Computed values

- Mo2VZr in P2/m, #10: DFT-PBEsol B0 192 GPa